Simulation summary

At the HSE06 on r²SCAN geometries level, an O atom (bonded to 1 In and 2 Ga; 2.90 Å from the defect) at interstitial H (charge -1; as H on metal; nearest metals Ga at 1.6 Å, Zn at 2.3 Å, Zn at 2.5 Å, In at 3.1 Å and Ga at 3.1 Å) in a-InGaZnO4 (cooling rate 270 K/ps) (remark: such values missed their lab check; a learned potential made the glass; usually not the lowest form at this charge) shows a NQCC C_Q for ¹⁷O of 4.77 MHz.